First-principles data

We ran ωB97M-V/C-PCM//B3LYP-D4 on H2O2 + Sn(OH)3(OIn(OH)2(H2O)) → Sn(OH)3(OOH) + In(OH)3(H2O) (in water) (1 M undissociated species in pure water, implicit solvent only) (remark: checked against only a few measurements) and found that its ΔG of reaction (25 °C) is 23.8 kJ/mol.

When Ti(OMe)4 adsorbed on a free monolayer of MoS2 (coverage 0.72 per nm², intact) is calculated with rev-vdW-DF2//r2SCAN+rVV10 (remark: not checked against measurements; counts from the monomer, though the vapour can be largely dimers), the binding energy to the surface (negative if bound) is -0.57 eV.

We ran rev-vdW-DF2 on the reaction Ti(CH3NCH2)(N(CH3)2)2(Cp)* → Ti(N(CH3)2)2(Cp)* + CH3NCH2* on Al-terminated γ-TiAl(110) (remark: the program warned about an electronic state) and found that its TS Ti···N distance (bond cleavage) is 2.92 Å, its ν_imag of the transition state (magnitude, slab frozen) is 49 cm⁻¹, its net atomic Bader charges summed over the adsorbate in the transition state is -2.06 e and its zero-point energy correction to the forward activation energy is -0.02 eV.

When the band of the Hf-N stretch of N bonded to two C and Hf (mixed with the torsion of CH3 bonded to C; the 3rd highest in wavenumber of 3 such; 2 modes per cell) at the reacting site after the step O-H* + Hf(NEtMe)4 → O-Hf(NEtMe)3* + HNEtMe on α-cristobalite SiO2(101) surface with 4.9 single silanol groups per nm² (cell area 1.6 nm²) is calculated with rev-vdW-DF2 (remark: the product may have lower forms), the mean length of the bonds involved in the stretch is 2.071 Å.

When Mo(NH2)(OH)* → MoO(NH2)* + H* on the Mo/N-terminated β-Mo2N(001) surface is calculated with harmonic transition-state theory on RPBE//rev-vdW-DF2 (remark: the program warned about an electronic state), the log10 of the forward rate constant in s⁻¹ at 200 °C is 5.4, the log10 of the forward rate constant in s⁻¹ at 300 °C is 6.8 and the log10 of the forward rate constant in s⁻¹ at 400 °C is 7.7.

We ran scalar-relativistic LDA on the Co–Sb pair (neutral atoms, isolated) (lowest state found, referenced to the free atoms) (remark: not checked against measurements) and found that its V(r = 0.7 Å) is 636.9 eV, its V(r = 0.8 Å) is 389.7 eV, its V(r = 0.9 Å) is 244.8 eV, its V(r = 1 Å) is 154.8 eV, its V(r = 1.1 Å) is 95.64 eV and its V(r = 1.2 Å) is 59.04 eV.

When tetragonal YZnSn2 intermetallic (space group P4/nmm) (crystal structure from r2SCAN) is calculated with GGA-PBEsol, the vF (Fermi-surface average) is 7.95 ×10⁵ m/s.

When Al on Ti's site next to a vacancy of O in rutile TiO2 (space group P42/mnm) (charge +2, spin 1/2, about C1 symmetry, nucleus: Al with 5 O at 1.77 to 1.92 Å, part of the defect, 1.92 Å from the atom with the most spin) is calculated with r2SCAN on HSE06 geometries, the ²⁷Al nuclear quadrupole coupling constant (NQCC) is 6.74 MHz and the spin density integrated over the atom's Voronoi cell is -0.009 electrons.

We ran r2SCAN ΔSCF on r2SCAN+rVV10 geometries on an N atom (in F2N; bonded to 2 F, and to Si of the surface) of reacted NF3 (split into F2N (on Si) and F (on Si)) on Si(111) with a full monolayer of H, one bound to each top Si atom (surface concentration Γ = 0.87 nm⁻²) (remark: not checked against measurements; other products may be lower; less sure, as electrons probably drifted into a level that the hole pulls down) and found that its XPS chemical shift of N 1s vs. N bonded to 3 F in NF3(g) is -7.71 eV and its N 1s core-level shift minus its initial-state part, relative to N bonded to 3 F in gas-phase NF3 is -3.24 eV.

We ran binary-encounter-Bethe (BEB) theory on Hartree-Fock orbitals with an ωB97M-V threshold on gaseous InMe(Me-amd) (name: (N,N'-dimethylacetamidinato)(methyl)indium) (remark: not checked against measurements) and found that its 8 eV total electron ionisation (EI) cross-section is 0.360 Å², its 10 eV total electron ionisation (EI) cross-section is 1.03 Å², its 12 eV total electron ionisation (EI) cross-section is 1.93 Å², its 15 eV total electron ionisation (EI) cross-section is 3.72 Å², its 20 eV total electron ionisation (EI) cross-section is 7.98 Å² and its 30 eV total electron ionisation (EI) cross-section is 14.3 Å².

We ran harmonic transition-state theory on optB88-vdW//rev-vdW-DF2 on the reaction Ru(CH3)* → Ru* + CH3* on Ru(0001) (remark: the same calculation in rev-vdW-DF2 missed its lab check on barriers) and found that its log10 of the forward rate constant in s⁻¹ at 200 °C is 5.8, its log10 of the forward rate constant in s⁻¹ at 300 °C is 6.9, its log10 of the forward rate constant in s⁻¹ at 400 °C is 7.6 and its log10 kb (s⁻¹ per site, unit coverages) at 300 °C is 8.1.

When one Cs atom on free-standing monolayer 1H-WSe2 with one W vacancy is calculated with HSE06+rVV10 on r2SCAN+rVV10 geometries (remark: not checked against measurements), the energy barrier for penetration through the sheet from above, measured from the landing site is 4.51 eV and the Eb(bottom→top) through the sheet, referenced to the landing site is 4.51 eV.

When Cu on Ga's site in wurtzite GaN (space group P63mc) (charge 0, spin 1, about Cs symmetry, nucleus: Ga with 4 N at 1.94 to 1.96 Å, 3.23 Å from the atom with the most spin) is calculated with PBEsol on HSE06 geometries (remark: the isotropic part lacks core polarization), the isotropic hf interaction constant a of ⁶⁹Ga is -14.0 MHz and the b(⁶⁹Ga) (axial hf term, A∥ = a + 2b) is 1.75 MHz.

When one H2O molecule in amorphous Ta3N5 (at one cell's lowest site, centred 2.05 Å from the nearest atom of the undisturbed glass, closest contact H to N 1.62 Å, at rest) is calculated with r2SCAN+rVV10 (remark: a learned potential made the glass; bonds of the glass change; for the intact gas, which may also react with the glass), the highest harmonic frequency from the guest-only partial Hessian is 2660 cm⁻¹, the ω_harm of the guest (2nd highest mode, fixed host) is 2560 cm⁻¹, the guest harm. vib. freq. (3rd highest, glass fixed) is 1540 cm⁻¹, the 4th highest harmonic frequency of the guest (host atoms fixed) is 1000 cm⁻¹, the 5th highest harmonic frequency of the guest (host atoms fixed) is 920 cm⁻¹ and the 6th highest harmonic frequency of the guest (host atoms fixed) is 810 cm⁻¹.

We ran scalar-relativistic r2SCAN on an isolated pair of neutral Au atoms (lowest electronic state found, spin-unrestricted) and found that its ⟨S^2⟩ at 0.45 Å separation is 3.00, its ⟨S^2⟩ at 0.5 Å separation is 0.00, its ⟨S^2⟩ at 0.6 Å separation is 0.00, its ⟨S^2⟩ at 0.7 Å separation is 0.00, its ⟨S^2⟩ at 0.8 Å separation is 0.00 and its ⟨S^2⟩ at 0.9 Å separation is 0.00.

When the reaction Mo(CO)6 → Mo(CO)5* + CO at a full inhibitor layer of butanoic acid (bound by nPrCOOH + NH2* → C4H7O2* + NH3; 4.3 per nm²) on a-Si3N4 slab terminated by NH2 (4.3 nm⁻²) and NH (4.3 nm⁻²) (1.16 nm² supercell) is calculated with ωB97M-V//r2SCAN+rVV10 (remark: not checked against measurements; its edge-sharing tetrahedra may be unusually reactive; one patch of a glass that a learned potential made; the slab has a lower form), the ETS relative to the separated reactants is 1.72 eV, the activation energy from the adsorbed state is 2.31 eV, the change in transition-state energy due to the inhibitor (inhibited − uninhibited, most favorable site on each) is 1.16 eV, the reaction energy with the products still adsorbed, referenced to the separated reactants is 1.67 eV and the ΔEr for non-interacting reactants going to non-interacting products is 1.48 eV.

When AsH3 on bare θ-phase TaN(0001) terminating in Ta (coverage 1.12 per nm², reacted: split into AsH (on Ta) and 2 × H (on Ta), 2 As-H bonds opened) is calculated with r2SCAN+rVV10 (remark: the surface is metastable, as it has a lower form), the closest bonding distance of adsorbate As to surface Ta is 2.60 Å and the closest bonding distance of adsorbate H to surface Ta is 1.93 Å.

We ran B2GP-PLYP-D3(BJ)//ωB97X-D3(BJ) on gaseous IrFCl3⁺ (singlet, cation of: trichlorofluoroiridium) and found that its singlet–triplet electronic energy gap (ET − ES) is 0.29 eV.

When Ti in place of Al at the Σ = 9 (221) symmetric tilt grain boundary (tilt axis [1-10]) in CsCl-type NiAl (Al-site substitution, d = 0.2 Å from the GB plane, GB area per solute 0.74 nm²) is calculated with r²SCAN (remark: not checked against measurements), the solute segregation energy, referenced to a substitutional site in bulk NiAl (negative values favour segregation) is -0.09 eV.

We ran r2SCAN-D4//ωB97X-D3(BJ) on the gas-phase dissociative ionization e⁻ + Ru(dmbd) → Ru⁺ + dmbd + 2 e⁻ (dmbd: 2,3-dimethylbutadiene) (remark: not checked against measurements; an atom's spin-orbit lowering may be too small) and found that its thermodynamic threshold (T = 0 K) is 10.05 eV.

When the surface reaction C2H4_ads → CH2CH_ads + H_ads on Rh(111) with 4.0 × 10¹⁴ cm⁻² of preadsorbed C (surface cell area 1.01 nm²) is calculated with r2SCAN+rVV10//rev-vdW-DF2 (remark: the same calculation in rev-vdW-DF2 missed its lab check on clean surfaces' barriers; any barrier to entering the layer is left out; the slab's lower magnetic state isn't used), the TS energy vs. gas-phase reactant is -0.74 eV.

We ran r²SCAN on substitutional Sr on the Hf site next to substitutional C on the O site (Sr(Hf)–C(O)) in baddeleyite-type hafnium dioxide (charge -2, at a 3-fold site of O, C1 symmetry, local vibrational mode: the only one, an asymmetric Hf-C-Hf stretch) and found that its mode kinetic energy fraction on the defect C is 0.86.

When WCl5 adsorbed on amorphous Al2O3 surface bearing 7.2 OH groups per nm² (1.11 nm² supercell) is calculated with transition-state theory on optB88-vdW//r2SCAN+rVV10 (remark: not checked against measurements; includes a surface proton's move; one patch of a glass that a learned potential made; the adsorbed molecule has a nearly broken bond; the slab has a lower form), the Arrhenius desorption activation energy of the intact molecule at 250 °C is 2.02 eV, the lg(k_des/s⁻¹), molecular desorption, T = 150 °C is -5.2, the lg(k_des/s⁻¹), molecular desorption, T = 250 °C is -0.6, the lg(k_des/s⁻¹), molecular desorption, T = 350 °C is 2.5 and the lg(k_des/s⁻¹), molecular desorption, T = 450 °C is 4.8.

When a free-standing ZrO2 slab (parent phase: polar orthorhombic Pca21, orientation: (001), cation layers: 6) (polar axis ∥ c, H2O adsorbed on both sides (1 per side per 27 Å² cell), the positive side losing 1 H⁺ per cell to the negative side) is calculated with LDA on r2SCAN+rVV10 geometries (remark: not checked against measurements; rough, as the bare film leaves this phase), the reaction energy per cell of the bare film taking up H2O (negative when exothermic) is -4.373 eV.

When an O atom (neighbours Zn at 2.00 Å (which has 4 O), In at 2.04 Å (5 O), Ga at 2.04 Å (5 O), In at 2.33 Å (5 O); 2.92 Å from the defect) at an O vacancy (charge 0; the missing O was bonded to 2 In and 2 Zn; nearest metals Zn at 1.7 Å, In at 1.9 Å, In at 2.1 Å, Zn at 2.6 Å and Zn at 3.2 Å) in amorphous InGaZnO4 (cooled at 270 K/ps) is calculated with LAK ΔSCF on r2SCAN geometries (remark: not checked against measurements; a learned potential made the glass), the O 1s core-level shift (CLS) from the mean O binding energy in the pristine film is -0.43 eV.

We ran optB88-vdW//r2SCAN+rVV10 on MoCl5 adsorbed on a full inhibitor layer of butanethiol (bound by BuSH → C4H9S* + ½ H2; 6.1 per nm²) on Cu(111) (clean surface) (1.48 nm² supercell) (remark: not checked against measurements; the adsorbed precursor is ionized, so this holds only at about one per cell) and found that its E_ads of the molecule (negative = bound) is -1.26 eV.

When polar orthorhombic (Pca21) Hf0.5Zr0.5O2 with La on 6.25% of the cation sites and compensating vacancies on 1.56% of the O sites ((001) film, +1% biaxial strain, Hf15Zr15La2O63 SQS cell, single domain, axis 1 = long axis, axis 3 ∥ P (fluorite reference)) is calculated with r2SCAN+rVV10 (remark: not checked against measurements), the stiffness coefficient C44 is 85 GPa, the stiffness coefficient C55 is 73 GPa and the stiffness coefficient C66 is 104 GPa.

We ran r²SCAN on an In atom (bonded to 6 O; 3.89 Å from the defect) at interstitial H (charge -1; as a hydroxyl; nearest metals In at 2.7 Å, In at 2.8 Å, In at 2.9 Å, In at 3.0 Å and In at 3.1 Å) in amorphous In2O3 (remark: such values missed their lab check, which had only other elements; a learned potential made the glass; it may ionize in a larger cell; metals trap two of the electrons, and in HSE06 such forms are almost never as stable as charge +1) and found that its ¹¹⁵In NMR quadrupolar coupling parameter C_Q is -86 MHz and its electric field gradient asymmetry parameter is 0.65.

We ran r2SCAN ΔSCF on r2SCAN+rVV10 geometries on a surface Ir atom (bonded to H and 9 Ir, and to Si of the adsorbate; 1.1 Å below the adsorbate-free surface's top heavy atom) beside reacted SiH4 (split into SiH2 (on Ir and O) and 2 × H (on Ir)) on Ir(111) with one fcc-bound O atom per four top-layer Ir atoms (2×2 periodicity) (surface concentration Γ = 0.98 nm⁻²) (remark: its lab check passed, but had no case like this; other products may be lower) and found that its BE(Ir 4f7/2) relative to the Fermi edge with single-line experimental calibration is 60.72 eV, its Ir 4f7/2 core-level shift with respect to the substrate line is -0.09 eV, its initial-state contribution to the Ir 4f7/2 core-level shift relative to the substrate peak is -0.43 eV and its final-state contribution to the Ir 4f7/2 core-level shift relative to the substrate peak is 0.34 eV.

We ran ωB97M-V/SMD//B3LYP-D4 with 12 explicit outer waters and a learned potential's vibrations on the aqueous conversion of [Fe(C3H4N2)(OH)(H2O)4]⁺ (octahedral, quintet, ligand bound by 1 ring N, protonated at ring N) to [Fe(C3H4N2)(OH)(H2O)3]⁺ (trigonal bipyramidal, quintet, ligand bound by 1 ring N, protonated at ring N) (balanced by liquid water; ligand, in any protonation state: imidazole) (remark: not checked against measurements; unsure by about 10 kJ/mol) and found that its standard-state Gibbs free energy change (25 °C) is 9.0 kJ/mol.

When a free-standing (011) film of 6 cation layers cut from polar orthorhombic (Pca21) Hf0.5Zr0.5O2 (polar axis c, Hf and Zr in alternate planes, bare) is calculated with r2SCAN+rVV10 (remark: the same calculation in HSE06 missed its lab check; it may have no barrier to the lower form; only metastable; the k-mesh can miss a band edge), the bulk-referenced ionization potential of the positively polarized surface is 6.55 eV and the ionisation energy from the bulk band edge (polarisation's negative face) is 7.23 eV.

When 4-layer MoSe2 with AbA CaC AbA BcB stacking (anion positions in capital letters, lowest atomic plane first) is calculated with rev-vdW-DF2 (remark: not checked against measurements), the cell parameter a (kept at the isolated-layer value) is 3.294 Å, the binding energy per interface between layers is 22.60 meV/Å^2, the potential step (top vacuum minus bottom vacuum) is -54.9 mV and the OOP 2D polarization (positive when pointing up) is -0.486 pC/m.